Crystal; Case; Theory; Remark; Result
oxidative-addition pathway from Ir(acac)(CO)₂ + SiH₄ to IrH(SiH₃)(acac)(CO)₂ in the gas phase; acac: acetylacetonate; ωB97X-D3(BJ); -; "ΔS‡(298 K, 1 bar) relative to separated reactants on the singlet surface -134.1 J/(mol K); ΔZPE‡ (singlet, relative to separated reactants) 3.1 kJ mol⁻¹"
amorphous In-Ga-Zn-O (In:Ga:Zn = 1:4:1); "O atom (bonded to 2 Ga and 1 Zn; 3.37 Å from the defect) at interstitial H (charge +1; as a hydroxyl; nearest metals In at 2.5 Å, In at 2.7 Å, Ga at 3.0 Å, In at 3.2 Å and In at 3.3 Å)"; r2SCAN; "such values missed their lab check; a learned potential made the glass; the sign means little, as η is near 1"; "NQCC C_Q for ¹⁷O 3.83 MHz; electric field gradient asymmetry parameter 0.97"